We ran PET-OMat-S (machine-learned potential) on a (100)-oriented surface of CoAu₂Zn₅ (I4/mmm) (3.9 Å film) and found that its surface energy is 0.81 J/m2. We ran MACE-MPA-0 (machine-learned potential) on a (112̄0)-oriented surface of LaRuSbO₆ (P312) (5.3 Å film) and found that its surface energy is 0.83 J/m2. When a (100)-oriented surface of BaCuPS₄ (I4̄) (10.1 Å film) is calculated with r²SCAN+SOC (remark: doubtful: it includes the strain energy of another functional's geometry), the surface energy is 0.19 J/m2. When a (110)-oriented surface of ZrCd (P4/nmm) (8.7 Å film) is calculated with r2SCAN, the surface energy is 1.39 J/m2. When a (010)-oriented surface of La₂AgSi (P2₁/m) (4.4 Å film) is calculated with r2SCAN, the surface energy is 0.83 J/m2. We ran PBEsol on a (001)-oriented surface of Ta₅Ru₆Cu (Immm) (6.6 Å film) and found that its surface energy is 2.81 J/m2. When the (100) surface of BeZn3S4 (I-42m) (13.1 Å film) is calculated with PBEsol, the surface energy is 1.43 J/m2. When a (0001)-oriented surface of Pt₈Ag (P3̄1m) (13.6 Å film) is calculated with EAM (force field), the surface energy is 2.31 J/m2.